Calculated properties

TlBiTe2 (thallium bismuth ditelluride) in R-3m by HSE06 with spin-orbit coupling → HSE06+SOC band gap 0.05 eV, signed inversion gap at the HSE06 level (positive if normal, negative if inverted) -0.26 eV, HSE06 topologically non-trivial gap 0.05 eV
Sb1 Se1 in R-3m by HSE06 with spin-orbit coupling → HSE06+SOC band gap 0.00 eV, signed inversion gap at the HSE06 level (positive if normal, negative if inverted) -0.16 eV, HSE06 topologically non-trivial gap 0.00 eV